DFT results

Compound; Case; Theory; Remark; Result
H2 adsorbed on Ru(0001) precovered with 1.9 dmpd per nm²; 1.59 nm² cell, dmpd: 2,4-dimethylpentadienyl; optB88-vdW//rev-vdW-DF2; "the same calculation in rev-vdW-DF2 missed its lab check on clean surfaces; an adsorbed state may be short-lived"; adsorption energy (negative if bound) -0.18 eV
CH2CCH2/Ir(111); -; rev-vdW-DF2; this method missed its lab check; "adsorption energy (negative if bound) -2.66 eV; formation energy (against CH4(g) and H2(g)) 2.05 eV"
SiI3OC(CH3)(CHC(CH3)(O)) on the Si-terminated IrSi(011) surface (b < a < c); -; r2SCAN+rVV10//rev-vdW-DF2; "the same calculation in rev-vdW-DF2 missed its lab check; a lower, chelated state may have been missed"; "adsorption energy (negative if bound) -2.90 eV; formation energy (against CH4(g), H2O(g), SiH4(g), HI(g) and H2(g)) 0.59 eV"
ZrCp(NMe2)3 adsorbed on 4H-SiC(0001), with one H on each top Si atom; not dissociated, surface concentration 1.02E14 cm-2; RPBE-D3//r2SCAN+rVV10; not checked against measurements; adsorption energy (negative if bound) -0.66 eV
HfCl4 adsorbed on hydroxylated wurtzite ZnO(10-10), with 3.0 terminal OH, 3.0 bridging OH and 3.0 H2O per nm²; coverage 0.75 per nm², intact; HSE06-D3//r2SCAN+rVV10; "not checked against measurements; a bond of the surface opens"; adsorption energy (negative if bound) -2.34 eV
atomic Cl adsorbed on Ni/Si-terminated NiSi(111) precovered with 6.9 Cl per nm²; cell cross-section 1.16 nm^2; RPBE//rev-vdW-DF2; "the same calculation in rev-vdW-DF2 missed its lab check on clean surfaces; the layer rearranges into a higher form than its reference, and a lower one may exist"; "adsorption energy (negative if bound) -2.40 eV; change in adsorption energy from the clean surface (positive if weaker) 1.05 eV"
SiCl4 on the bare (110) surface of rutile SnO2; not dissociated, surface concentration 0.78E14 cm-2; RPBE-D3//r2SCAN+rVV10; "not checked against measurements; depends on the slab's thickness; at best metastable, as a reacted form is lower in r2SCAN+rVV10"; adsorption energy (negative if bound) -0.58 eV
MgCp2 adsorbed on β-Si3N4(0001) with 6.0 OH and 6.0 NH per nm²; not dissociated, surface concentration 0.67E14 cm-2; ωB97M-V//r2SCAN+rVV10; "not checked against measurements; the surface is metastable, as it has a lower form"; adsorption energy (negative if bound) -0.73 eV
Co(acac)3 adsorbed on Co/Si-terminated CoSi(100) precovered with 15.4 Si per nm²; 1.56 nm² cell, acac: acetylacetonate; r2SCAN+rVV10//rev-vdW-DF2; "the same calculation in rev-vdW-DF2 missed its lab check on clean surfaces; the surface itself rearranges; the energy of spin polarization is rev-vdW-DF2's; the layer is metastable; the slab's lower magnetic state isn't used"; "adsorption energy (negative if bound) -1.17 eV; change in adsorption energy from the clean surface (positive if weaker) 1.38 eV"
MoO2I(ads) on Mo5Si3(110) with Si termination; -; rev-vdW-DF2; this method missed its lab check; "adsorption energy (negative if bound) -4.57 eV; formation energy (against Mo(s), HI(g), H2O(g) and H2(g)) -2.82 eV"
AlMe3 adsorbed on GaN(10-10), with one F on each top Ga and one H on each top N; coverage 1.01 per nm², intact; RPBE-D3//r2SCAN+rVV10; "not checked against measurements; counts from the monomer, though the vapour can be largely dimers; at best metastable, as a reacted form is lower in r2SCAN+rVV10"; adsorption energy (negative if bound) -0.86 eV
adsorbed HF on Si(111):F with every surface Si site bearing one F; not dissociated, surface concentration 0.87E14 cm-2; r2SCAN+rVV10; "not checked against measurements; an idealized termination"; adsorption energy (negative if bound) -0.17 eV
Al(CH3)Cl2/W(110); -; optB88-vdW//rev-vdW-DF2; "the same calculation in rev-vdW-DF2 missed its lab check; some starts fell apart, so it may be short-lived"; "adsorption energy (negative if bound) -2.36 eV; formation energy (against Al(s), CH4(g), HCl(g) and H2(g)) -4.14 eV"
C2H2 on clean NiAl(110); not dissociated, surface concentration 1.08E14 cm-2; RPBE; the same calculation in r2SCAN+rVV10 missed its lab check; adsorption energy (negative if bound) -1.55 eV
SiHBr3 adsorbate on a Mo/Si-terminated (110) slab of tetragonal MoSi2; -; r2SCAN+rVV10//rev-vdW-DF2; the same calculation in rev-vdW-DF2 missed its lab check; "adsorption energy (negative if bound) -2.31 eV; formation energy (against HBr(g), SiH4(g) and H2(g)) -4.72 eV"
HF on amorphous SiO2 with 4.1 OH/nm²; not dissociated, surface concentration 0.69E14 cm-2; RPA+rSE@PBEsol//r2SCAN+rVV10; "not checked against measurements; one small patch, and a learned potential made the glass; the surface is metastable, as it has a lower form"; adsorption energy (negative if bound) -0.67 eV
SiH2(NEt2)2 adsorbed on fluorinated monoclinic HfO2(-111), with 18.3 F per nm²; not dissociated, surface concentration 0.57E14 cm-2; r2SCAN+rVV10; "not checked against measurements; the surface is metastable, as it has a lower form; a bond of the surface opens"; adsorption energy (negative if bound) -1.24 eV
SiO on Si-terminated tetragonal WSi2(112); -; r2SCAN+rVV10//rev-vdW-DF2; the same calculation in rev-vdW-DF2 missed its lab check; "adsorption energy (negative if bound) -2.81 eV; formation energy (against H2O(g), SiH4(g) and H2(g)) -1.06 eV"
Hf(MeCp)2Me(OMe) adsorbed on hydroxylated α-Al2O3(0001), with 15.3 bridging OH per nm²; not dissociated, surface concentration 0.73E14 cm-2; r2SCAN+rVV10; not checked against measurements; adsorption energy (negative if bound) -1.04 eV
Al(CH3)2F adsorbed on Al/Ir-terminated IrAl(110); -; RPBE//rev-vdW-DF2; the same calculation in rev-vdW-DF2 missed its lab check; "adsorption energy (negative if bound) -1.09 eV; formation energy (against Al(s), CH4(g), HF(g) and H2(g)) -1.05 eV"
ZrCp(NMe2)3 adsorbed on θ-TaN(0001), with a full layer of NH in the places of the next N; not dissociated, surface concentration 1.12E14 cm-2; r2SCAN+rVV10; "not checked against measurements; an idealized termination"; adsorption energy (negative if bound) -1.00 eV
BH2OH/Mo(321); -; rev-vdW-DF2; this method missed its lab check; "adsorption energy (negative if bound) -2.10 eV; formation energy (against BH3(g), H2O(g) and H2(g)) -3.53 eV"
adsorbed HCOOH on Rh(111) with preadsorbed CH2CHCH2 at 3.0 per nm²; cell cross-section 1.01 nm^2; rev-vdW-DF2; this method missed its lab check on clean surfaces; adsorption energy (negative if bound) -0.53 eV
SiCl2 adsorbed on Ni-terminated δ-Ni2Si(100) (axes b < a < c); -; optB88-vdW//rev-vdW-DF2; the same calculation in rev-vdW-DF2 missed its lab check; "adsorption energy (negative if bound) -2.56 eV; formation energy (against HCl(g), SiH4(g) and H2(g)) -2.81 eV"
CH3NCH2(ads) on Mo3Si(110) with Si termination; -; r2SCAN+rVV10//rev-vdW-DF2; the same calculation in rev-vdW-DF2 missed its lab check; "adsorption energy (negative if bound) -1.74 eV; formation energy (against CH4(g), NH3(g) and H2(g)) 1.75 eV"
cyclo[C(CH2CH3)(SiI3)CHCHCHCH](ads) on NiSi2(111), Si-terminated; -; optB88-vdW//rev-vdW-DF2; the same calculation in rev-vdW-DF2 missed its lab check; "adsorption energy (negative if bound) -1.23 eV; formation energy (against CH4(g), SiH4(g), HI(g) and H2(g)) 3.66 eV"
GaEt3 adsorbed on hydroxylated bixbyite Y2O3(111), with 3.1 bridging OH per nm²; not dissociated, surface concentration 0.52E14 cm-2; rev-vdW-DF2//r2SCAN+rVV10; not checked against measurements; adsorption energy (negative if bound) -1.69 eV
AlCl2F on Al-terminated γ-TiAl(110); -; r2SCAN+rVV10//rev-vdW-DF2; "the same calculation in rev-vdW-DF2 missed its lab check; the slab's lower magnetic state isn't used"; "adsorption energy (negative if bound) -2.32 eV; formation energy (against Al(s), HCl(g), HF(g) and H2(g)) -5.67 eV"
SF6 adsorbate on the (110) face of fluorinated rutile TiO2, 5.2 terminal F/nm² and 5.2 bridging F/nm²; not dissociated, surface concentration 0.87E14 cm-2; HSE06-D3//r2SCAN+rVV10; "not checked against measurements; depends on the slab's thickness; the surface is metastable, as it has a lower form"; adsorption energy (negative if bound) -0.26 eV
MoF6 on a TiN(111) slab whose next N layer is fully exchanged for O; not dissociated, surface concentration 1.08E14 cm-2; vdW-DF2; "not checked against measurements; an idealized termination; a bond of the surface opens"; adsorption energy (negative if bound) -2.12 eV
adsorbed H2 on an isolated S-deficient MoS2 monolayer, one out of every 16 upper-face S atoms being absent; not dissociated, surface concentration 0.72E14 cm-2; rev-vdW-DF2//r2SCAN+rVV10; "not checked against measurements; at best metastable, as a reacted form is lower in r2SCAN+rVV10"; adsorption energy (negative if bound) -0.05 eV
O3 on unpassivated CoSi2(111), Si-Co-Si trilayer-terminated; not dissociated, surface concentration 0.91E14 cm-2; rev-vdW-DF2; "not checked against measurements; at best metastable, as a reacted form is lower in r2SCAN+rVV10"; adsorption energy (negative if bound) -3.32 eV